Relaxed structures from a DFT study of F on O's site next to Si on In's site in In2O3 (Ia-3)

They can include metastable forms, forms that only their symmetry keeps from distorting, and reference structures, such as a clean host or a free molecule. Many lattices were held, and may come from another functional. Learned potentials proposed many of the starting structures, and made any amorphous part.

A supercell with the defect (1 F, 31 In, 47 O and 1 Si atoms, charge +2), relaxed in r2SCAN:
80
Lattice="0 10.157 0 0 0 -10.157 -10.157 0 0" pbc="T T T"
In -10.117 0.026 -10.069
In -2.537 2.201 -10.149
In -5.069 5.086 -10.129
In -2.525 7.292 -10.145
In -5.066 10.141 -10.127
O -8.532 6.587 -9.307
O -6.506 1.284 -9.214
O -3.647 3.748 -9.175
O -6.451 8.511 -9.244
O -1.445 8.843 -9.203
O -0.98 1.469 -8.797
O -9.175 3.727 -8.82
O -4.121 6.539 -8.819
O -3.757 0.946 -8.728
O -6.416 4.101 -8.74
O -1.287 6.069 -8.738
O -8.958 9.247 -8.605
In -5.072 2.529 -7.949
In -0.015 7.662 -7.939
In -7.375 0.011 -7.652
In -2.201 0.01 -7.599
In -7.941 5.076 -7.605
In -2.865 5.078 -7.61
In -0.009 2.56 -7.259
In -5.105 7.578 -7.287
O -3.787 9.161 -6.558
O -8.845 0.992 -6.46
O -6.08 1.401 -6.457
O -1.343 4.116 -6.502
O -6.414 6.034 -6.486
O -9.176 6.502 -6.476
O -4.111 3.641 -6.415
O -1 8.735 -6.375
O -6.53 8.8 -6.185
O -3.656 6.406 -6.051
O -1.447 1.337 -6.034
O -8.729 3.751 -6.049
In -5.084 0.007 -5.118
In -7.627 2.202 -5.084
In -2.547 2.879 -5.069
In -5.068 5.056 -5.075
In -0.009 5.077 -5.094
In -7.619 7.278 -5.1
In -2.538 7.942 -5.076
In -0.031 0.013 -5.05
O -3.666 1.327 -4.103
O -6.503 3.73 -4.105
O -1.412 6.414 -4.094
O -8.717 8.807 -4.026
O -4.094 8.731 -3.769
O -6.439 0.965 -3.681
O -9.205 1.421 -3.716
O -0.965 3.649 -3.74
O -8.806 6.042 -3.69
O -6.051 6.497 -3.715
O -3.739 4.11 -3.637
O -1.299 9.163 -3.574
In -5.081 2.54 -2.88
In -10.103 7.582 -2.866
In -7.975 0.03 -2.552
In -7.292 5.077 -2.566
In -2.881 0.006 -2.532
In -2.181 5.067 -2.548
In -4.978 7.549 -2.252
In -0.021 2.532 -2.192
F -6.158 9.372 -1.736
O -1.311 0.927 -1.382
O -8.809 4.105 -1.421
O -3.727 6.027 -1.395
O -4.122 1.422 -1.325
O -6.047 3.742 -1.341
O -0.927 6.557 -1.325
O -8.609 8.487 -1.096
O -8.713 1.29 -0.966
O -1.419 3.75 -0.969
O -3.716 8.795 -0.957
O -6.599 6.645 -0.93
In -7.61 2.889 -0.004
In -10.144 5.096 -0.016
Si -7.596 7.671 -0.014

A supercell with the defect (1 F, 31 In, 47 O and 1 Si atoms, charge +2), relaxed in HSE06:
80
Lattice="0 10.157 0 0 0 -10.157 -10.157 0 0" pbc="T T T"
In -10.121 0.045 -10.054
In -2.538 2.207 -10.148
In -5.062 5.082 -10.126
In -2.525 7.298 -10.143
In -5.066 10.148 -10.13
O -8.529 6.595 -9.314
O -6.458 8.517 -9.256
O -6.506 1.284 -9.206
O -3.644 3.75 -9.165
O -1.449 8.849 -9.195
O -0.99 1.481 -8.791
O -9.167 3.739 -8.822
O -4.119 6.541 -8.817
O -3.76 0.951 -8.729
O -6.411 4.096 -8.741
O -1.284 6.078 -8.743
O -8.972 9.266 -8.594
In -5.073 2.527 -7.943
In -0.012 7.671 -7.939
In -7.38 0.012 -7.648
In -2.208 0.011 -7.597
In -7.935 5.078 -7.606
In -2.86 5.077 -7.609
In -0.008 2.564 -7.259
In -5.098 7.568 -7.275
O -3.791 9.155 -6.556
O -8.848 1.002 -6.452
O -6.082 1.394 -6.454
O -1.341 4.109 -6.501
O -6.411 6.033 -6.48
O -9.17 6.501 -6.484
O -4.103 3.637 -6.411
O -1.009 8.736 -6.372
O -6.528 8.794 -6.193
O -8.728 3.751 -6.057
O -3.652 6.398 -6.052
O -1.45 1.334 -6.038
In -5.082 0.004 -5.116
In -7.627 2.201 -5.083
In -2.548 2.871 -5.066
In -5.066 5.048 -5.072
In -0.009 5.072 -5.099
In -7.619 7.276 -5.102
In -2.536 7.938 -5.075
In -0.035 0.014 -5.05
O -3.668 1.322 -4.093
O -6.502 3.725 -4.098
O -1.411 6.407 -4.094
O -8.721 8.803 -4.025
O -4.083 8.725 -3.769
O -6.44 0.968 -3.685
O -9.204 1.417 -3.714
O -0.972 3.646 -3.742
O -8.806 6.043 -3.701
O -6.054 6.49 -3.713
O -3.741 4.1 -3.635
O -1.297 9.158 -3.572
In -5.082 2.536 -2.877
In -10.109 7.574 -2.877
In -7.978 0.028 -2.556
In -7.295 5.073 -2.57
In -2.876 0.003 -2.528
In -2.183 5.064 -2.548
In -4.976 7.546 -2.254
In -0.021 2.531 -2.194
F -6.157 9.372 -1.743
O -1.31 0.934 -1.374
O -8.811 4.1 -1.423
O -3.727 6.033 -1.39
O -4.115 1.423 -1.324
O -6.053 3.746 -1.339
O -0.931 6.558 -1.329
O -8.604 8.49 -1.098
O -8.713 1.29 -0.971
O -1.418 3.752 -0.976
O -3.721 8.797 -0.961
O -6.596 6.643 -0.938
In -7.609 2.891 -0.005
In -10.145 5.098 -0.021
Si -7.592 7.672 -0.026

A supercell with the defect (1 F, 31 In, 47 O and 1 Si atoms, charge +2), relaxed in PBEsol:
80
Lattice="0 10.157 0 0 0 -10.157 -10.157 0 0" pbc="T T T"
In -2.528 2.205 -10.15
In -5.1 5.124 -10.115
In -2.526 7.288 -10.147
In -10.105 10.148 -10.122
In -5.044 10.154 -10.112
Si -7.698 7.805 -10.047
O -8.569 6.548 -9.29
O -6.5 1.295 -9.215
O -3.659 3.752 -9.178
O -6.363 8.539 -9.175
O -1.398 8.829 -9.199
O -0.945 1.422 -8.816
O -9.177 3.717 -8.824
O -4.108 6.541 -8.808
O -8.77 9.044 -8.82
O -3.735 0.961 -8.72
O -6.421 4.101 -8.735
O -1.301 6.055 -8.747
In -5.071 2.539 -7.951
In -0.017 7.623 -7.947
In -7.339 10.143 -7.671
In -2.19 0.003 -7.603
In -7.946 5.068 -7.603
In -2.875 5.074 -7.607
In -0.01 2.551 -7.275
In -5.106 7.583 -7.287
O -8.848 0.94 -6.526
O -6.078 1.392 -6.462
O -1.345 4.104 -6.506
O -6.419 6.035 -6.478
O -9.177 6.487 -6.469
O -3.772 9.159 -6.547
O -4.114 3.645 -6.408
O -0.984 8.729 -6.4
O -6.524 8.798 -6.168
O -8.739 3.725 -6.059
O -1.439 1.338 -6.045
O -3.665 6.407 -6.046
In -5.08 0.002 -5.111
In -0.031 0.005 -5.062
In -7.62 2.193 -5.102
In -2.551 2.876 -5.07
In -5.076 5.06 -5.061
In -0.015 5.067 -5.092
In -7.62 7.273 -5.095
In -2.543 7.942 -5.068
O -3.673 1.331 -4.1
O -6.515 3.735 -4.093
O -1.412 6.413 -4.094
O -8.727 8.809 -4.048
O -6.44 0.97 -3.691
O -9.205 1.425 -3.748
O -0.977 3.65 -3.74
O -8.812 6.043 -3.695
O -6.062 6.502 -3.694
O -4.106 8.728 -3.746
O -3.743 4.107 -3.635
O -1.308 9.159 -3.592
In -5.091 2.55 -2.874
In -10.103 7.584 -2.866
In -7.983 0.032 -2.574
In -2.889 0.005 -2.537
In -7.299 5.108 -2.538
In -2.193 5.074 -2.544
In -0.021 2.532 -2.203
In -5.025 7.569 -2.204
F -6.18 9.414 -1.694
O -1.312 0.926 -1.396
O -8.816 4.1 -1.425
O -3.745 6.039 -1.387
O -4.117 1.431 -1.325
O -6.056 3.766 -1.333
O -0.94 6.55 -1.33
O -8.674 8.52 -1.145
O -8.714 1.297 -0.984
O -1.419 3.746 -0.976
O -6.65 6.735 -0.867
O -3.705 8.805 -0.947
In -7.612 2.894 -0.008
In -10.143 5.091 -0.022

A supercell with the defect (1 F, 31 In, 47 O and 1 Si atoms, charge +2), relaxed in RPBE:
80
Lattice="0 10.157 0 0 0 -10.157 -10.157 0 0" pbc="T T T"
In -2.528 2.203 -10.149
In -5.105 5.127 -10.114
In -2.523 7.283 -10.147
In -10.1 10.137 -10.13
In -5.041 10.142 -10.101
Si -7.695 7.789 -10.048
O -8.556 6.534 -9.291
O -6.51 1.284 -9.222
O -3.65 3.758 -9.184
O -6.356 8.51 -9.178
O -1.406 8.832 -9.205
O -0.936 1.426 -8.826
O -9.18 3.702 -8.828
O -4.11 6.554 -8.818
O -8.764 9.037 -8.818
O -3.739 0.957 -8.707
O -6.418 4.103 -8.725
O -1.294 6.047 -8.734
In -5.07 2.54 -7.954
In -0.017 7.622 -7.946
In -7.343 10.149 -7.672
In -2.185 0.001 -7.604
In -7.949 5.067 -7.603
In -2.879 5.077 -7.607
In -0.013 2.551 -7.275
In -5.118 7.593 -7.302
O -3.781 9.164 -6.566
O -8.859 0.935 -6.537
O -6.078 1.405 -6.459
O -1.342 4.111 -6.515
O -6.415 6.034 -6.494
O -9.181 6.498 -6.461
O -4.121 3.637 -6.403
O -0.979 8.719 -6.392
O -6.538 8.809 -6.164
O -8.733 3.732 -6.054
O -1.452 1.333 -6.04
O -3.66 6.407 -6.046
In -5.08 0.003 -5.115
In -0.032 0.007 -5.059
In -7.62 2.197 -5.102
In -2.553 2.88 -5.069
In -5.078 5.064 -5.063
In -0.015 5.071 -5.089
In -7.619 7.275 -5.096
In -2.546 7.943 -5.07
O -3.663 1.327 -4.104
O -6.528 3.746 -4.095
O -1.421 6.414 -4.093
O -8.714 8.819 -4.054
O -9.208 1.44 -3.753
O -4.111 8.722 -3.754
O -6.434 0.969 -3.683
O -0.973 3.641 -3.744
O -8.818 6.043 -3.682
O -6.059 6.518 -3.704
O -3.751 4.114 -3.624
O -1.3 9.164 -3.576
In -5.092 2.551 -2.872
In -10.096 7.594 -2.855
In -7.983 0.037 -2.574
In -2.89 0.007 -2.535
In -7.296 5.116 -2.532
In -2.191 5.076 -2.544
In -0.021 2.534 -2.2
In -5.02 7.568 -2.206
F -6.178 9.412 -1.695
O -1.303 0.918 -1.406
O -8.82 4.103 -1.434
O -3.749 6.031 -1.397
O -4.124 1.438 -1.315
O -6.052 3.755 -1.328
O -0.932 6.564 -1.319
O -8.675 8.501 -1.143
O -8.701 1.29 -0.978
O -1.429 3.752 -0.969
O -6.657 6.721 -0.873
O -3.692 8.808 -0.944
In -7.61 2.891 -0.009
In -10.142 5.09 -0.02
